With r2SCAN, we obtain for gadolinium tritelluride [Cmcm] a largest atomic moment of 7.07 μB, a magnetisation of 0.00 T and a size of the spin polarisation at Fermi level of 0.0 %.
With r2SCAN, we obtain for lanthanum monochloride [R-3m] a largest atomic moment of 0.27 μB, a magnetisation of 0.16 T, a size of the spin polarisation at Fermi level of 63 % and a lead of parallel spins over the best other order of -0.1 meV per magnetic atom.